{"compound": "LaGa6 (001)", "space_group": "I4/mmm", "method": "r2SCAN", "surface energy [J m⁻²]": 0.4}
{"compound": "Cu2AuZn3 (121)", "space_group": "Immm", "method": "r2SCAN", "surface energy [J m⁻²]": 1.2}
{"compound": "Zr2Si (001)", "space_group": "I4/mcm", "method": "r2SCAN", "surface energy [J m⁻²]": 2.1}
{"compound": "RbAgZrTeSe2 (110)", "space_group": "Cmcm", "method": "r2SCAN+rVV10", "surface energy [J m⁻²]": 0.5}